Calculated properties

Formula  Space group  System  Theory  Remark  Magnetization M [μB per atom]
barium nickel oxide Ba3NiO4  R-3c, no. 167  under biaxial strain of +1% in the (0001) plane, other dimensions fixed  HLE16  -  0.25
cerium cobalt antimonide CeCoSb2  P4/nmm, no. 129  under biaxial strain of +1.6% in the (110) plane  r²SCAN  -  0.42
intermetallic ScHfCoZn  P4mm, no. 99  ferromagnetic order  TASK  doubtful  0.18
CuOF  Pna21, no. 33  -  HSE06+D3(BJ)  -  0.17
iron palladium nickel silicide Fe2Pd5Ni2Si  P4/mmm, no. 123  -  GGA-PBEsol  doubtful  0.86
ZrTaFe2Ir2Ga2  P-4m2, no. 115  -  rMS-RPBEl  -  0.13
CmPt2  Fd-3m  at 6 GPa  WC  -  2.30
indium magnesium titanium chloride InMgTiCl6  P312, no. 149  constrained to the InCdTiCl6 lattice  HSE  -  0.11
barium yttrium iron oxide Ba2YFe3O8  P4/mmm, no. 123  under biaxial strain of -1.5% in the (100) plane  r²SCAN  -  1.03
TiV2CrN4  Cmmm  -  GGA-PBEsol  doubtful  0.04
Pt4NiCd  P4/mmm  -  r²SCAN  doubtful: the run may have ended in a false, metastable or unconverged electronic or spin state  0.00
TaCo  Pm-3m  -1% biaxial strain in the (001) plane  r2SCAN+SOC  not the ground state  0.91
intermetallic Sc2MnRh3  P-3m1, no. 164  -  LDA  -  0.74
elpasolite Cs2KCrF6  -  -  MS-B86bl  -  0.30
RhSeSO8  Cm  at 8 GPa  r2SCAN+D3(BJ)  -  0.09
intermetallic TiCoNi2  P4/mmm, no. 123  -  r²SCAN  -  0.20
calcium cobalt fluoride CaCoF6  R-3m, no. 166  constrained to the BaCoF6 lattice  LDA+U  -  0.63
Co2NiIn3  I4/mmm  I4/mmm order with 56% unlike pairs  PBEsol+SOC  -  0.22
intermetallic EuCa6  R-3, no. 148  -  GGA-PBEsol  -  1.07
gadolinium oxide GdO2  P42/mnm, no. 136  -  PBEsol+U  -  2.00
vanadium sulfide VS2  P-6m2, no. 187  -  LDA  -  0.03
CoIrAl  F-43m  spins up-up-down  WC  -  0.24
intermetallic Ni5FeCo4  P4/mmm, no. 123  constrained to the Mn5FeCo4 lattice  rVV10  -  1.25
intermetallic Fe5Co6In  Immm, no. 71  under biaxial strain of -1.6% in the (001) plane  HISS  -  2.09